formula	space group	theory	enthalpy of formation [eV per atom]
Tb2Co2Tl	Cmmm	DFT-r2SCAN	-0.3
Ca4Ta2O9	P21/c	DFT-HSE06	-3.2
La$_{2}$Te	I4/mmm	DFT-PBEsol	-1.1
Cu2HgSiTeS3	Cm	r²SCAN+rVV10	-0.4
Pa$_{2}$Os	I4/mcm	r²SCAN+rVV10	-0.3
Sc$_{4}$SeS$_{5}$	C2/m	r²SCAN+rVV10	-2.1
B19 WIr	-	DFT-PBEsol	-0.3
RbIn$_{3}$S$_{5}$	P2/m	DFT-HSE06	-0.9